compound  symmetry  system  functional  remark  result
Nb3MoN4  Amm2  C(N) (next to 1 Mo and 5 Nb), with 8.33% carbon  r2SCAN  -  length of lattice vector a 2.942 Å; lattice constant b 5.712 Å; c 10.19 Å; ⟨d⟩ from the doped site to its 6 NNs 2.217 Å; per-atom volume change ΔV/V_0 0.327 %
Pt3TeS2Se3  -  P(Se) (site 3 of 3) in a sheet, substituted fraction x = 1/9  HSE06  doubtful  electron work function 5.20 eV
HgIn4P4S  R3m  (11-20) surface, slab thickness = 8.3 Å  revTPSS  -  calculated band-gap energy 1.44 eV
In4P2AsSb  I-4  Se(P) (site 1 of 2), substituted fraction x = 1/10  LDA  doubtful: it includes the strain energy of another functional's geometry  energy of substitution -0.30 eV